Computed values

[hybrid DFT (HSE06)] BaAg2SiSe4 (I222, orthorhombic): calculated energy band gap = 1.30 eV [expt.: BaAg2SiSe4 (tetragonal, I-42m): band gap 1.83 eV]
[HSE06+D3] K4ZnAs2 (R-3m, rhombohedral): calculated energy band gap = 1.52 eV